When MgO (Fm-3m) is measured, the mean surface energy is 1 J/m² (298 K, in vacuum). PBE+D3(BJ) gives the (1 1 0) face of magnesium oxide (MgO) (film thickness 10.5 Å) (remark: doubtful: it includes the strain energy of another functional's geometry) a surface energy of 2.7 J/m².
r2SCAN meta-GGA gives the (1 0 0) face of tetragonal lanthanum silver oxysulfide (LaAgOS) [P4/nmm] (film thickness 8.2 Å) a surface energy of 0.9 J/m².
r²SCAN+rVV10 gives the (11$\bar{2}$0) face of delafossite CuO$_{2}$Y [R$\bar{3}$m] (film thickness 7.0 Å) (remark: doubtful: it includes the strain energy of another functional's geometry) a surface energy of 1.3 J/m².
Experimentally, TiC (Fm-3m) has a mean surface energy of 1.19 J/m² (polycrystal). GGA-PBE predicts that the (1 1 0) face of B3 titanium carbide (film thickness 11.6 Å) has a surface energy of 2.0 J/m².
PBE+D3(BJ) predicts that the (1 1 0) face of CsCl-type cesium hydride [Pm$\bar{3}$m] (film thickness 10.9 Å) (remark: doubtful: it includes the strain energy of another functional's geometry) has a surface energy of 0.2 J/m².
MACE-MPA-0 (machine-learned potential) gives the (0 1 0) face of monoclinic Ni$_{2}$Pt [P2$_{1}$/m] (film thickness 4.0 Å) a surface energy of 2.0 J/m².
PET-MAD-S 1.6 (machine-learned potential) predicts that the (1 0 0) face of monoclinic ordered CoGe$_{0.5}$Si$_{0.5}$ [P2$_{1}$] (film thickness 4.5 Å) has a surface energy of 1.6 J/m².
PET-OMat-S (machine-learned potential) predicts that the (11$\bar{2}$0) face of rhombohedral NiPd [R$\bar{3}$m] (film thickness 6.7 Å) has a surface energy of 1.7 J/m².